We ran HSE06-D3(BJ)//r²SCAN+rVV10 with a CCSD(T) cluster correction on the etch step (*O)3SiH + H2O(g) → (*O)2SiH(OH) + *OH (H2O breaking the Si-O back bond) on (101) α-cristobalite SiO$_2$ bearing 4.9 Si-H bonds per nm² (periodic slab with a lateral area of 1.63 nm²) (remark: r2SCAN+rVV10 missed its lab check on barriers) and found that its activation energy from the adsorbed state is 1.65 eV, its relative TS energy (separated reactants = 0) is 1.44 eV, its reverse barrier height is 0.87 eV and its effective barrier (largest energy rise from an earlier to a later state along the pathway) is 1.65 eV.

We ran r²SCAN+rVV10 on the reaction AsH2* → AsH* + H* (decomposition of an adsorbed fragment; the group's H moves to a surface Ge atom that is bonded to its site, and its As atom bonds to a surface Ge atom that is bonded to its site) at neighbouring atoms of two dimers in one row (Ge-AsH2 and Ge-H) on clean Ge(001)-(2×1) apart from the reaction site (2.56 nm² slab cell) (remark: this method missed its lab check on barriers) and found that its ΔE‡ is 0.53 eV and its activation energy of the reverse reaction is 0.74 eV.